Compound & Symmetry & Method & Spectral width of the hyperbolic region [eV] & C* & L* value & Color coordinate a* & b* & Minimum plasma frequency over polarization directions [eV] \\
\hline
MoMn2B4 & Immm & r²SCAN & 0.00 & 2 & 78 & 0.00 & 2 & 4.20 \\